## CaNi3Al2 (No. 191)
HSE results
average DOS within approximately ±0.4 eV of the Fermi level: 0.273 states/eV per atom

## MnCo2Sn (Fm-3m)
r²SCAN results
average DOS within approximately ±0.4 eV of the Fermi level: 0.560 states/eV per atom
highest spin magnetic moment among all atomic sites: 3.465 μB
experiment: ordered moment = 3.6 μB (L2_1, for Mn)